{"compound": "(010)-oriented FeMnP₂ surface", "space_group": "Pmn2₁", "system": "d_slab = 15.5 Å", "method": "r²SCAN", "remark": "doubtful", "workfunction [eV]": 4.9}
{"compound": "NiSbSe", "space_group": "P213", "system": "(001) surface, 12.1 Å film", "method": "GGA-PBEsol", "workfunction [eV]": 4.6}
{"compound": "(100)-oriented Ti₇C₂N₅ surface", "space_group": "C2/m", "system": "d_slab = 9.4 Å", "method": "RPBE", "workfunction [eV]": 2.7}
{"compound": "HfSnSe2Te2", "space_group": "Pm", "system": "sheet, 2 layers", "method": "DFT-LDA", "remark": "doubtful", "workfunction [eV]": 5.5}
{"compound": "VHfSe₄", "space_group": "C2/m", "system": "2D sheet, 1 ML", "method": "HSE", "remark": "doubtful: this k-mesh is coarse for a metal", "workfunction [eV]": 6.0}
{"compound": "FeNiCu", "space_group": "P3m1", "system": "(11-20) surface, 3.7 Å film", "method": "GGA-PBEsol", "workfunction [eV]": 4.4}
{"compound": "ZrGe", "space_group": "Pnma", "system": "(100) surface, 14.0 Å film", "method": "GGA-PBE", "workfunction [eV]": 2.7}
{"compound": "(110)-oriented PtMnSb surface", "space_group": "F4̄3m", "system": "d_slab = 4.3 Å", "method": "GGA-PBE", "workfunction [eV]": 4.3}
{"compound": "(010)-oriented PtIrSi₂ surface", "space_group": "Pmc2₁", "system": "d_slab = 18.1 Å", "method": "DFT-LDA", "workfunction [eV]": 4.8}
{"compound": "(110)-oriented Al₂NiCo surface", "space_group": "P4/mmm", "system": "d_slab = 6.0 Å", "method": "GGA-PBEsol", "workfunction [eV]": 4.9}
{"compound": "(001)-oriented NbTa₂C₃ surface", "space_group": "Immm", "system": "d_slab = 9.5 Å", "method": "RPBE", "workfunction [eV]": 3.7}
{"compound": "(100)-oriented tetragonal cesium superoxide surface", "space_group": "I4/mmm", "system": "d_slab = 4.5 Å", "method": "GGA-PBE", "workfunction [eV]": 3.5}
{"compound": "Fe₂Si (diiron silicide)", "space_group": "P3̄m1", "system": "(101̄0)-oriented surface, d_slab = 13.5 Å", "method": "GGA-PBEsol", "workfunction [eV]": 4.7}
{"compound": "3R-zinc indium sulfide", "system": "2D sheet, 1 ML", "method": "PBE+D3", "remark": "doubtful", "workfunction [eV]": 3.9}
{"compound": "(112̄0)-oriented alpha-nickel(II) sulfide surface", "system": "d_slab = 3.4 Å", "method": "r²SCAN", "workfunction [eV]": 5.1}
{"compound": "h-ZrRuP", "space_group": "P-62m", "system": "(10-10) surface, 5.6 Å film", "method": "r²SCAN", "workfunction [eV]": 3.6}